r²SCAN+D3(BJ) predicts that a two-dimensional (2D) nanosheet of CaCdI4 [#12] (N = 2 layers) has a cleavage energy E_cl of 0.19 J/m².
DFT (PBEsol) gives substitutional gadolinium on the lanthanum site in SrLaRh5As2 [#123] (substitution level 1/4) an electronic density of states near the Fermi level (within about 0.4 eV) of 0.526 states/eV per atom, a spin polarization near E_F of 0.60 %, a total spin magnetic moment of the cell of 7.032 μ_B and a maximum local spin moment of 6.930 μ_B.
v2-sregTM predicts that zircon-type PrCrO4 has a total magnetic moment per atom of 0.50 μB per atom.
DFT (r2SCAN) gives TiCu5Au4 [C2/m] an electronic density of states near the Fermi level (within about 0.4 eV) of 0.372 states/eV per atom.
PET-OMat-S (machine-learned potential) predicts that Ti2MoAl8Ni [P3m1] has a C44 of 55.60 GPa, a highest phonon frequency at q = 0 for the cell used in the calculation of 540.5 cm-1, a ν (Hill average) of 0.258, a polycrystalline longitudinal elastic wave velocity v_l of 7.069 km/s, a transverse acoustic velocity v_T in polycrystalline form of 4.039 km/s and a Debye temperature Θ_D from the average sound velocity of 539.6 K.
vdW-DF predicts that the (11-20) surface of BaLaNO [#160] (5.7 Å thin film) has an ionization potential (IP) of 1.67 eV.
DFT (r2SCAN) gives the (001) surface of MgTi4O8 [#216] (4.2 Å thin film) an electronic density of states near the Fermi level (within about 0.2 eV) of 0.463 states/eV per atom.
DFT-LDA gives RbNa2TaSe4 [#121] (remark: doubtful: it includes the strain energy of another functional's geometry) a heat of formation of -0.96 eV/atom.
DFT (PBEsol) gives Mg3RhPt2In3 [#157] an a of 7.682 angstrom and a unit-cell parameter c of 3.154 angstrom.
DFT (r2SCAN) gives a neutral vacant silver site in BaAgGa6 [#123] (supercell size: 32 atoms) an average outward displacement of the defect's nearest neighbors of -0.212 angstrom and a displacement d_max of the most displaced host atom of 0.216 angstrom.
DFT (PBEsol) gives neutral interstitial oxygen in NaBaZrNbO6 [#216] (30 atoms per supercell, pure elements as reference) a defect formation enthalpy ΔH_f of 2.88 eV.
DFT (PBEsol) gives PdAu2Sn4 [#12] an electronic density of states near the Fermi level (within about 0.2 eV) of 0.338 states/eV per atom, a Hill-averaged shear modulus G_H of 27.19 GPa, a Young's modulus (Voigt–Reuss–Hill average) of 73.56 GPa, a ν (Hill average) of 0.353, a polycrystalline longitudinal elastic wave velocity v_l of 3.414 km/s and a transverse acoustic velocity v_T in polycrystalline form of 1.628 km/s.